Calculated properties

Q: What does HISS give for Ca6AgAuIn4 [I4/mmm]?
A: The density of states within about 0.4 eV of the Fermi energy is 0.421 states/eV per atom and the mixing enthalpy with respect to P4/mmm Ca3AgIn2 and P4/mmm Ca3AuIn2 is 0.545 meV/atom.

Q: What does BEEF-vdW give for Lu2TaNbSe8 [C2]?
A: The density of states within about 0.4 eV of the Fermi energy is 0.108 states/eV per atom.

Q: What does PBEsol give for PbGe9Si2 [P3m1]?
A: The density of states within about 0.4 eV of the Fermi energy is 0.153 states/eV per atom, the Hill shear modulus is 36.39 GPa, the modulus of elasticity (Hill average) is 92.06 GPa, the elastic modulus C11 is 116.9 GPa, the elastic modulus C12 is 43.76 GPa and the elastic modulus C13 is 32.80 GPa.

Q: What does PBEsol give for Hf3ZrMo6Cr2 [R3m]?
A: The density of states within about 0.4 eV of the Fermi energy is 0.649 states/eV per atom.